DFT results

At the r2SCAN meta-GGA level, Sn2GeSi7 in R3m ((0001) biaxial strain, ε = +3%) shows a density of states N(E) averaged over approximately EF ± 0.2 eV of 0.028 states/eV per atom, a strain energy Es of 21.49 meV/atom and an average in-plane stress (σxx + σyy)/2 (tensile > 0) of 4.799 GPa.

At the revPBE level, MnSe in P63/mmc (at 16 GPa) (remark: not the ground state) shows a density of states N(E) averaged over approximately EF ± 0.2 eV of 0.819 states/eV per atom, a ⟨vF⟩ of 3.154 10⁵ m/s, a spin polarization near EF of -14.39 % and a maximum spin magnetic moment on a single atom of 2.290 Bohr magnetons.

At the BLYP level, TiVO4 in R-3m shows a density of states N(E) averaged over approximately EF ± 0.2 eV of 0.518 states/eV per atom, a spin polarization near EF of 100 % and a maximum spin magnetic moment on a single atom of 1.033 Bohr magnetons.

According to MS2, PbSb in Fm-3m (remark: doubtful: the k-mesh, or the interpolation on it, may be too coarse) has a density of states N(E) averaged over approximately EF ± 0.2 eV of 0.612 states/eV per atom and a ⟨vF⟩ of 12.44 10⁵ m/s.

According to DFT (PBE), Sc2ZnPb in P4/mmm has a density of states N(E) averaged over approximately EF ± 0.2 eV of 0.698 states/eV per atom and a ⟨vF⟩ of 3.157 10⁵ m/s.

At the r2SCAN+rVV10 level, V2STe2 in P-6m2 (remark: doubtful: the average over energy may be far from the value at the Fermi level itself, and can even change the other way) shows a density of states N(E) averaged over approximately EF ± 0.2 eV of 0.550 states/eV per atom.

At the optB88-vdW level, HfAlC2 in R-3m ((0001) biaxial strain, ε = +2%) shows a density of states N(E) averaged over approximately EF ± 0.2 eV of 0.517 states/eV per atom and a ⟨vF⟩ of 4.545 10⁵ m/s.

At the DFT-LDA level, H2TaBiS6 in R3 (lattice parameters set to H2TaNbS6 values) shows a density of states N(E) averaged over approximately EF ± 0.2 eV of 0.456 states/eV per atom.

At the DFT (PBEsol) level, Nb6PbGe in P-6m2 shows a density of states N(E) averaged over approximately EF ± 0.2 eV of 1.099 states/eV per atom.

At the DFT-LDA level, NbWMoS6 in Cm shows a density of states N(E) averaged over approximately EF ± 0.2 eV of 0.321 states/eV per atom.

According to SCAN, AuSbSSe in Amm2 (at 2 GPa) has a density of states N(E) averaged over approximately EF ± 0.2 eV of 0.227 states/eV per atom and a ⟨vF⟩ of 8.828 10⁵ m/s.

According to r2SCAN meta-GGA, PbSi3C2Ge2 in Pmm2 has a density of states N(E) averaged over approximately EF ± 0.2 eV of 0.180 states/eV per atom.

According to PBE+D3(BJ), CaSnO2I2 in P4mm (at 2 GPa) has a density of states N(E) averaged over approximately EF ± 0.2 eV of 0.360 states/eV per atom.

According to DFT (PBE), merenskyite (palladium ditelluride) ((0001) in-plane biaxial strain of -3%, no out-of-plane cell relaxation) has a density of states N(E) averaged over approximately EF ± 0.2 eV of 0.511 states/eV per atom, a strain energy Es of 22.51 meV/atom and an average in-plane stress (σxx + σyy)/2 (tensile > 0) of -4.958 GPa.

At the optB88-vdW level, Nb2AsP in Imm2 (sheared by +5.4% between the [100] and [010] axes) (remark: doubtful) shows a density of states N(E) averaged over approximately EF ± 0.2 eV of 0.208 states/eV per atom.

At the revPBE level, IrPtP2F2 in P3m1 (at 1.5 GPa) shows a density of states N(E) averaged over approximately EF ± 0.2 eV of 0.502 states/eV per atom.